Calculated properties

compound; system; functional; remark; result
wurtzite-structure AlN with 8.33% of its cation sites occupied by Dy; unstressed, one Al₄₄Dy₄N₄₈ SQS, +P to −P along the lowest unconstrained path located, 48 f.u. switched; DFT-r2SCAN; not checked against measurements; energy barrier to polarisation reversal, ΔEb 69.9 meV per formula unit
wurtzite-structure AlN with 16.7% of its cation sites occupied by La; (0001) film, biaxial strain ε = +1%, one Al₄₀La₈N₄₈ quasirandom cell, lowest-lying unconstrained +P to −P path found, 48 f.u.; DFT (LDA); not checked against measurements; energy barrier to polarisation reversal, ΔEb 47.8 meV per formula unit
Pca2_1 ZrO₂:Mo with 12.5% Mo and 6.25% charge-compensating vacancies, both on the cation sublattice; no applied stress, one quasirandom Zr₂₆Mo₄O₆₄ supercell, single-domain homogeneous reversal by way of the T phase (P4_2/nmc); DFT (LDA); "not checked against measurements; the tetragonal structure is distorted"; "energy barrier to polarisation reversal, ΔEb 89.5 meV per formula unit; energy of the switched state relative to the initial state, with the dopant sites unchanged 35.0 meV per formula unit; switched charge density along c divided by two (Ps) 54.9 μC cm⁻²"
wurtzite-structure AlN with 66.7% of its cation sites occupied by Ga; unstressed, one Ga₃₂Al₁₆N₄₈ SQS, +P to −P along the lowest unconstrained path located, 48 f.u. switched; r2SCAN+rVV10; not checked against measurements; energy barrier to polarisation reversal, ΔEb 112.9 meV per formula unit
polar orthorhombic (Pca21) ZrO2 with Al on 3.12% of the cation sites, Gd on 3.12% of the cation sites and compensating vacancies on 1.56% of the O sites; stress-free, one quasi-random Zr30AlGdO63 cell, uniform polarization reversal with oxygen crossing the cation planes, through Pbcm; r2SCAN+rVV10; not checked against measurements; "energy barrier to polarisation reversal, ΔEb 115.7 meV per formula unit; energy of the switched state relative to the initial state, with the dopant sites unchanged -0.3 meV per formula unit; switched charge density along c divided by two (Ps) 69.9 μC cm⁻²"
wurtzite-structure AlN with 8.33% of its cation sites occupied by Sc; (0001) film, biaxial strain ε = +3%, one Al₄₄Sc₄N₄₈ quasirandom cell, lowest-lying unconstrained +P to −P path found, 48 f.u.; r2SCAN+rVV10; not checked against measurements; energy barrier to polarisation reversal, ΔEb 70.5 meV per formula unit
polar orthorhombic HfO₂ whose cation sites are 3.12% Y and 3.12% Gd, with 1.56% of the O sites vacant to compensate; no applied stress, one quasirandom Hf₃₀YGdO₆₃ supercell, single-domain homogeneous reversal by way of the T phase (P4_2/nmc); HSE06 on r2SCAN+rVV10 geometries; "not checked against measurements; the tetragonal structure is distorted"; energy barrier to polarisation reversal, ΔEb 63.6 meV per formula unit
polar orthorhombic (Pca21) Hf₀.₅Zr₀.₅O₂ with Gd on 12.5% of the cation sites and Nb on 12.5% of the cation sites; 0 GPa, one Hf₁₂Zr₁₂Gd₄Nb₄O₆₄ quasirandom supercell, spatially uniform +P to −P switching, cross-plane oxygen motion through Pbcm; r2SCAN+rVV10; not checked against measurements; "energy barrier to polarisation reversal, ΔEb 119.0 meV per formula unit; energy of the switched state relative to the initial state, with the dopant sites unchanged 0.8 meV per formula unit; switched charge density along c divided by two (Ps) 66.7 μC cm⁻²"
wurtzite-structure GaN with 50% of its cation sites occupied by Lu; unstressed, one Ga₂₄Lu₂₄N₄₈ SQS, +P to −P along the lowest unconstrained path located, 48 f.u. switched; r2SCAN+rVV10; not checked against measurements; energy barrier to polarisation reversal, ΔEb 57.0 meV per formula unit
polar orthorhombic ZrO₂ (space group 29) with cation-site Sr at 3.12% and compensating O vacancies on 1.56% of the O sublattice; (111) film, biaxial strain ε = -2%, one Zr₃₁SrO₆₃ quasirandom cell, lowest-lying unconstrained +P to −P path found, 32 f.u.; DFT-PBEsol; not checked against measurements; energy barrier to polarisation reversal, ΔEb 23.8 meV per formula unit
wurtzite-structure Al₀.₇₅Sc₀.₂₅N with 16.7% of its cation sites occupied by Ga; (0001) film, biaxial strain ε = +2%, one Al₂₈Sc₁₂Ga₈N₄₈ quasirandom cell, lowest-lying unconstrained +P to −P path found, 48 f.u.; DFT (LDA); not checked against measurements; energy barrier to polarisation reversal, ΔEb 62.5 meV per formula unit
polar orthorhombic Hf₀.₅Zr₀.₅O₂ (space group 29) with cation-site Mn at 6.25% and compensating O vacancies on 3.12% of the O sublattice; no applied stress, one quasirandom Hf₁₅Zr₁₅Mn₂O₆₂ supercell, single-domain homogeneous reversal by way of the T phase (P4_2/nmc); HSE06 on r2SCAN+rVV10 geometries; not checked against measurements; energy barrier to polarisation reversal, ΔEb 40.3 meV per formula unit
wurtzite GaN with Ca on 12.5% of the cation sites and Ti on 12.5% of the cation sites; stress-free, one quasi-random Ga36Ca6Ti6N48 cell, uniform polarization reversal through the layered hexagonal structure; HSE06 on r2SCAN+rVV10 geometries; not checked against measurements; energy barrier to polarisation reversal, ΔEb 311.1 meV per formula unit
polar orthorhombic (Pca21) HfO₂ with Sc on 3.12% of the cation sites and Nb on 3.12% of the cation sites; 0 GPa, one Hf₃₀ScNbO₆₄ quasirandom supercell, spatially uniform +P to −P switching, cross-plane oxygen motion through Pbcm; DFT (LDA); not checked against measurements; "energy barrier to polarisation reversal, ΔEb 162.7 meV per formula unit; energy of the switched state relative to the initial state, with the dopant sites unchanged 0.0 meV per formula unit; switched charge density along c divided by two (Ps) 67.4 μC cm⁻²"
cation–anion codoped Pca2₁ Hf₀.₅Zr₀.₅O₂ (Y on 6.25% of cation sites, F on 3.12% of anion sites); zero external stress, one special quasi-random Hf₁₅Zr₁₅Y₂O₆₂F₂ cell, domain-wall-free switching with interchange of the spacer and polar layers; DFT-r2SCAN; not checked against measurements; "energy barrier to polarisation reversal, ΔEb 70.9 meV per formula unit; energy of the switched state relative to the initial state, with the dopant sites unchanged 35.1 meV per formula unit; switched charge density along c divided by two (Ps) 49.0 μC cm⁻²"
wurtzite-structure AlN with 25% of its cation sites occupied by La; cell relaxed to zero stress, single Al₃₆La₁₂N₄₈ SQS, all units switched together via the layered hexagonal phase; DFT (LDA); not checked against measurements; "energy barrier to polarisation reversal, ΔEb 272.8 meV per formula unit; energy of the switched state relative to the initial state, with the dopant sites unchanged 17.3 meV per formula unit; switched charge density along c divided by two (Ps) 116.7 μC cm⁻²"